{"compound": "adsorbed H2O on a dried amorphous SiO2 surface having strained, exposed Si atoms and 1.4 free OH groups per nm²", "system": "non-dissociative adsorption, θ = 0.69 nm⁻²", "method": "RPA@PBEsol//r2SCAN+rVV10", "remark": "the same calculation in CCSD(T)-corrected RPA+rSE missed its lab check; one small patch, and a learned potential made the glass; the surface is metastable, as it has a lower form; at best metastable, as a reacted form is lower in r2SCAN+rVV10", "adsorption energy, defined as E(adsorbate/surface) − E(surface) − E(free adsorbate) [eV]": -0.95}
{"compound": "CO adsorbed on the clean GaAs(110) surface", "system": "non-dissociative adsorption, θ = 0.74 nm⁻²", "method": "RPBE-D3//r2SCAN+rVV10", "remark": "the same calculation in r2SCAN+rVV10 missed its lab check", "adsorption energy, defined as E(adsorbate/surface) − E(surface) − E(free adsorbate) [eV]": -0.32}
{"compound": "cyclo-C(CH2)CHCHCHCH_ads at the Rh(211) surface", "method": "RPBE//rev-vdW-DF2", "remark": "the same calculation in rev-vdW-DF2 missed its lab check", "energy of adsorption (negative = exothermic) [eV]": -2.05, "formation energy (reference species: CH4(g), H2(g)) [eV]": 6.39}
{"compound": "H2O adsorbate on Ru(10-11)", "method": "optB88-vdW//rev-vdW-DF2", "remark": "the same calculation in rev-vdW-DF2 missed its lab check", "energy of adsorption (negative = exothermic) [eV]": -0.66}
{"compound": "TiBr4 on unpassivated C54-TiSi2(001)", "system": "non-dissociative adsorption, θ = 0.64 nm⁻²", "method": "optB88-vdW", "remark": "not checked against measurements; partly dissociated, with a bond stretched by over 18%; the thin slab distorts; the surface is metastable, as it has a lower form", "adsorption energy, defined as E(adsorbate/surface) − E(surface) − E(free adsorbate) [eV]": -4.57}
{"compound": "atomic O adsorbed on Ge(100)-(2×1), with one H on each dimer atom", "system": "coverage 0.78 per nm²", "method": "rev-vdW-DF2//r2SCAN+rVV10", "remark": "not checked against measurements; at best metastable, as a reacted form is lower in r2SCAN+rVV10; a bond of the surface opens", "adsorption energy, defined as E(adsorbate/surface) − E(surface) − E(free adsorbate) [eV]": -5.46, "adsorption energy per half O2 molecule consumed, free O2 as reference [eV]": -2.38}
{"compound": "CH3C(CH2)CH3 adsorbed on Si-terminated tetragonal WSi2(112)", "method": "r2SCAN+rVV10//rev-vdW-DF2", "remark": "the same calculation in rev-vdW-DF2 missed its lab check", "energy of adsorption (negative = exothermic) [eV]": -1.43, "formation energy (reference species: CH4(g), H2(g)) [eV]": 2.28}
{"compound": "Mo((CH3)3CN)2(N(CH3)2)2 adsorbed on Mo(110) precovered with 11.4 Si per nm²", "system": "A = 1.75 nm²", "method": "RPBE//rev-vdW-DF2", "remark": "the same calculation in rev-vdW-DF2 missed its lab check on clean surfaces; the surface itself rearranges", "energy of adsorption (negative = exothermic) [eV]": 1.02, "change in adsorption energy relative to the clean surface (positive = weaker binding) [eV]": 1.45}
{"compound": "SiH3F surface species on tetragonal MoSi2(110) with Mo and Si in the outermost layer", "method": "r2SCAN+rVV10//rev-vdW-DF2", "remark": "the same calculation in rev-vdW-DF2 missed its lab check", "energy of adsorption (negative = exothermic) [eV]": -1.50, "formation energy (gas-phase references: HF, SiH4, H2) [eV]": -2.65}
{"compound": "AlMe2Cl adsorbed on GaN(0001), with OH on three in four of the top Ga atoms and H2O on the rest", "system": "non-dissociative adsorption, θ = 0.95 nm⁻²", "method": "RPA+rSE@PBEsol//r2SCAN+rVV10", "remark": "not checked against measurements; the slab has an unscreened polarization field; counts from the monomer, though the vapour can be largely dimers; the surface is metastable, as it has a lower form", "adsorption energy, defined as E(adsorbate/surface) − E(surface) − E(free adsorbate) [eV]": -1.60}
{"compound": "CHF3 on clean Co(0001)", "system": "non-dissociative adsorption, θ = 1.19 nm⁻²", "method": "rev-vdW-DF2", "remark": "the same calculation in r2SCAN+rVV10 missed its lab check", "adsorption energy, defined as E(adsorbate/surface) − E(surface) − E(free adsorbate) [eV]": -0.16}
{"compound": "ZrCp(NMe2)3 adsorbed on Si(111), with one H on each top Si atom", "system": "non-dissociative adsorption, θ = 0.87 nm⁻²", "method": "ωB97M-V//r2SCAN+rVV10", "remark": "not checked against measurements", "adsorption energy, defined as E(adsorbate/surface) − E(surface) − E(free adsorbate) [eV]": -0.70}
{"compound": "Pt(acac)2/hydroxylated α-Al2O3(0001), bridging OH density 15.3 nm⁻²", "system": "non-dissociative adsorption, θ = 0.73 nm⁻²", "method": "RPBE-D3//r2SCAN+rVV10", "remark": "not checked against measurements", "adsorption energy, defined as E(adsorbate/surface) − E(surface) − E(free adsorbate) [eV]": -1.68}
{"compound": "2,2,6,6-tetramethyl-3,5-heptanedione (enol) adsorbed on β-Si3N4(0001) with 6.0 NH2 and 6.0 NH per nm²", "system": "non-dissociative adsorption, θ = 0.67 nm⁻²", "method": "HSE06-D3//r2SCAN+rVV10", "remark": "not checked against measurements", "adsorption energy, defined as E(adsorbate/surface) − E(surface) − E(free adsorbate) [eV]": -0.78}
{"compound": "O2 adsorbed on the clean Cu2O(111) surface", "system": "non-dissociative adsorption, θ = 0.81 nm⁻²", "method": "HSE06-D3//r2SCAN+rVV10", "remark": "not checked against measurements", "adsorption energy, defined as E(adsorbate/surface) − E(surface) − E(free adsorbate) [eV]": 0.19}
{"compound": "GaCl on clean Cu(111)", "system": "non-dissociative adsorption, θ = 1.14 nm⁻²", "method": "vdW-DF2", "remark": "the same calculation in r2SCAN+rVV10 missed its lab check", "adsorption energy, defined as E(adsorbate/surface) − E(surface) − E(free adsorbate) [eV]": -0.64}